The (110) surface of zincblende GaAs in No. 216 (film 10.0 angstroms in thickness) was studied in SCAN (remark: doubtful: it includes the strain energy of another functional's geometry), where its surface energy equals 0.7 J/m². In experiments on it, the surface energy is 0.76 J/m² (single crystal, (110) face, double cantilever beam).